| Formula | Method | Remark | log10 of the compensating charge density in e/cm³ |
|---|---|---|---|
| 700 °C-grown Ge with 10^20.3/cm³ Ga doping | Our DFT code (r²SCAN) | an upper limit | 12 |
| 10^20 cm⁻³ Ta-doped WS₂ from growth at 900 °C and anion share 0 | Our DFT code (r²SCAN) | an upper limit | 12 |
| diamond (C), doped with 10^19 cm⁻³ B, grown at 1700 °C | VASP (PBEsol with hybrid band edges) | an upper limit | 12 |